r2SCAN meta-GGA gives Mg3CrN3 (Cmcm) a largest sphere-integrated spin magnetisation of 0.76 Bohr magnetons. r2SCAN+U predicts that Mg5VO6 (C2/m) has a m* of holes at 4° from the a-axis of 7.4 m0, a hole effective mass at 4 degrees from the direction perpendicular to the ab plane of 20 m0 and a b-axis hole mass mh,b of 22 m0. r2SCAN meta-GGA gives ZrTa4Mo5 (P4/mmm) a Drude plasma frequency of 6.69 eV, a Fermi-surface rms average of vF of 5.82 ×10⁵ m/s, a product of electrical resistivity ρ and carrier mean free path λ of 7.24 ×10⁻¹⁶ Ω m², an ωp,min of 5.38 eV, a largest intraband plasma frequency of 7.25 eV and a product of resistivity and electron mean free path along the most favourable axis of 6.13 ×10⁻¹⁶ Ω m². r2SCAN+U predicts that NiCrV4O12 (P1) has a mean atoms-in-molecules (AIM) basin volume for Ni of 9.1 Å³, a mean atoms-in-molecules (AIM) basin volume for Cr of 7.8 Å³, a mean atoms-in-molecules (AIM) basin volume for V of 7.6 Å³ and a mean atoms-in-molecules (AIM) basin volume for O of 15.3 Å³. r2SCAN+rVV10 gives ZnAlSn2As4 (I-42m) an imaginary dielectric function ε2 (interband only) at 3 eV of 10 and an imaginary dielectric function ε2 (interband only) at 5 eV of 12. r2SCAN+rVV10 predicts that Na2BaAs4 (C2/c) has a me* at 21° from [101] of 0.27 m0, a me* at 27° from c of 0.60 m0 and an electron m* (∥ b) of 0.86 m0. r2SCAN meta-GGA predicts that Mg7In5 (C2/m) has a stiffness coefficient c44 of 8.1 GPa, a stiffness coefficient c55 of 11.8 GPa, a stiffness coefficient c66 of 16.7 GPa, a stiffness coefficient c15 of 0.7 GPa, a stiffness coefficient c25 of 0.0 GPa and a stiffness coefficient c35 of 2.8 GPa. r2SCAN meta-GGA gives La4Cu3In (Pmm2) a closest Cu–Cu contact distance of 2.49 angstrom, a shortest Cu–In bond length of 2.63 angstrom and a shortest La–Cu bond length of 2.82 angstrom. r2SCAN+rVV10 shifted to the HSE06 gap gives In2Se3 (I41md) a n⊥c (λ = 589 nm) of 2.57 and a refractive index along the c axis at 589 nm of 2.54. r2SCAN meta-GGA predicts that ordered Ba0.125Sr0.75Ca0.125 (C2/m) (remark: metallic, and in good metals electrons carry most of the heat) has a K/G of 2.34, a compressional wave velocity of 2.64 km/s, a vt of 1.38 km/s, an average speed of sound of 1.54 km/s, a T_Debye of 120 K and a minimum lattice thermal conductivity of 0.20 W m-1 K-1. r2SCAN with spin–orbit coupling gives Na14Cd2O9 (P-3) a r2SCAN band gap with spin-orbit coupling of 1.97 eV. r2SCAN meta-GGA gives MgZr5Ir6 (Immm) an imaginary dielectric function ε2 (interband only) at 3 eV of 16 and an imaginary dielectric function ε2 (interband only) at 5 eV of 14. r2SCAN+rVV10 predicts that Sr2Mg2Sb3 (C2/m) has a density-of-states mass of conduction electrons of 0.76 m0, a Nc at 300 K of 1.7e+19 per cm³, a CB1–CB2 separation of 0.60 eV, an effective mass of holes of 0.44 m0, a density-of-states mass md* for holes of 0.95 m0 and an effective DOS Nv (T = 300 K) of 2.3e+19 per cm³. r2SCAN meta-GGA gives Sc2Sn3Bi (I41/amd) a N(EF) of 0.40 per eV per atom. r2SCAN meta-GGA predicts that NbCrMn (Imma) has a number of electrons in occupied 4d states per Nb atom of 4.3, an EF-referenced center of mass of the occupied Nb 4d partial DOS of -2.28 eV, a number of electrons in occupied 3d states per Cr atom of 5.2, an EF-referenced center of mass of the occupied Cr 3d partial DOS of -2.15 eV, a number of electrons in occupied 3d states per Mn atom of 5.7 and an EF-referenced center of mass of the occupied Mn 3d partial DOS of -2.52 eV. r2SCAN meta-GGA predicts that Pd7SbP2 (I4/mmm) has a bandgap calculated with spin–orbit coupling (SOC) of 0.00 eV. HSE06 hybrid DFT gives CuBeF5 (C2/c) a theoretical lowest direct bandgap of 3.90 eV. r2SCAN meta-GGA gives Sr3AgSi2 (Pnma) a N(EF) of 0.69 per eV per atom. r2SCAN meta-GGA gives HfCrZn11 (C2/m) an absolute value of the spin moment μS at the Cr site (SOC included) of 3.21 Bohr magnetons. r2SCAN meta-GGA predicts that ScRu2RhC (P4/mmm) has a Drude plasma frequency of 4.27 eV, a Fermi-surface rms average of vF of 4.97 ×10⁵ m/s, a product of electrical resistivity ρ and carrier mean free path λ of 14.0 ×10⁻¹⁶ Ω m², an ωp,min of 3.64 eV, a largest intraband plasma frequency of 4.56 eV and a product of resistivity and electron mean free path along the most favourable axis of 12.6 ×10⁻¹⁶ Ω m². r2SCAN+rVV10 shifted to the HSE06 gap gives SrIn2P2 (P21/m) an index of refraction for b-polarized light (589 nm) of 3.82, a refractive index at 589 nm in a direction 13° from the a axis of 3.98 and a n(589 nm) at 18° from c of 3.98. r2SCAN+rVV10 gives ZrGeF6 (P2/c) a shortest Ge–F bond length of 1.91 angstrom and a shortest Zr–F bond length of 2.02 angstrom. r2SCAN meta-GGA gives MgCu5 (P-62m) a spectral extent of optical hyperbolicity of 0.00 eV and an interband ε2 averaged over 800–2500 nm of 20. r2SCAN meta-GGA gives CuCrZrS4 (P2/m) an average partial charge on copper by Bader partitioning of 0.65 e, an average partial charge on chromium by Bader partitioning of 1.38 e, an average partial charge on zirconium by Bader partitioning of 2.14 e and an average partial charge on sulfur by Bader partitioning of -1.04 e. r2SCAN+rVV10 predicts that PbSeCl (C2/m) has a VBM-referenced center of mass of the occupied Cl 3p partial DOS of -3.28 eV. r2SCAN meta-GGA gives MnFeAl12 (Amm2) a rigidity modulus of 70.6 GPa, a Young's modulus (Y) of 173 GPa, a Poisson coefficient of 0.22, a density ρ of 3.47 g cm⁻³, a bulk modulus of 104 GPa and a universal anisotropy index (5G_V/GR + KV/KR − 6) of 0.33. r2SCAN+U gives CuCoMnO4 (P4_122) an average partial charge on copper by Bader partitioning of 0.89 e, an average partial charge on cobalt by Bader partitioning of 1.48 e, an average partial charge on manganese by Bader partitioning of 1.95 e and an average partial charge on oxygen by Bader partitioning of -1.08 e. r2SCAN meta-GGA gives Pt2AuZn6 (Immm) a shortest Pt–Zn bond length of 2.54 angstrom and a shortest Au–Zn bond length of 2.62 angstrom. r2SCAN+U shifted to the HSE06 gap predicts that Li2FeSiO4 (lithium iron silicate) (P2_1/c) has a photon energy hν at the 1 per micron onset of direct absorption of 4.05 eV, a theoretical absorption threshold measured from the band-gap energy of 0.41 eV, a photon energy hν at the 10 per micron onset of direct absorption of 6.20 eV, a 589 nm absorption coefficient due to k-conserving transitions of 0.00 per μm and an ideal solar cell efficiency η (thickness L = 0.5 μm, direct absorption) of 0.1 %. r2SCAN meta-GGA predicts that ScPtIn2 (Cmcm) has an unscreened free-carrier plasma energy ħω_p of 3.83 eV, a minimum unscreened plasma energy over polarizations of 3.55 eV, a lowest bulk plasmon energy of 12.63 eV, a localized surface plasmon resonance quality factor −ε1/ε2 at 633 nm of 0.03, a solar absorptance at zero transmittance of 43 % and a luminous transmittance T_lum for a 10 nm thin film of 24 %. HSE06 hybrid DFT gives InNb4Te4Se4 (R3m) a theoretical lowest direct bandgap of 1.07 eV. r2SCAN meta-GGA predicts that CuAuAl2Se4 (I-42m) has a rigidity modulus of 18.1 GPa, a Young's modulus (Y) of 50.0 GPa, a Poisson coefficient of 0.38, a density ρ of 5.72 g cm⁻³, a bulk modulus of 70.2 GPa and a universal anisotropy index (5G_V/GR + KV/KR − 6) of 0.43.